Calculated properties

Q: What does hybrid DFT (HSE06) give for a defect pair of C replacing Al and the H interstitial (C_Al–H_i) in alpha-Al2O3 (R-3c) (charge -1, spin 1/2, about C1 symmetry) (remark: this charge is never the stable one)?
A: The summed spin population Σρ(Al) is 0.03 electrons, the summed spin population Σρ(C) is 0.70 electrons, the summed spin population Σρ(H) is 0.03 electrons and the summed spin population Σρ(O) is 0.24 electrons.

Q: What does hybrid DFT (HSE06) give for As on N's site in wurtzite AlN (P63mc) (charge +2, spin 1, about Cs symmetry)?
A: The summed spin population Σρ(Al) is 0.26 electrons, the summed spin population Σρ(As) is 0.97 electrons and the summed spin population Σρ(N) is 0.77 electrons.